Crystal & System & Functional & Nearest surface Ru distance from adsorbate I [Å] \\
\hline
atomic I adsorbed on Ru(0001) precovered with 1.3 cod per nm² & 1.59 nm² cell, cod: 1,5-cyclooctadiene & rev-vdW-DF2 & 2.73 \\